Sn4Ag4Y3 (C2/m) was studied in r²SCAN, where its room-temperature resistivity equals 27 uOhm cm.
Within r²SCAN, Ti3ZnN (Cmcm) is found to have a room-temperature resistivity of 44 uOhm cm.
Within r²SCAN, AgMgY (P-62m) is found to have a room-temperature resistivity of 34 uOhm cm.
Within r²SCAN, Nd5Mg2 (C2/c) is found to have a room-temperature resistivity of 413 uOhm cm.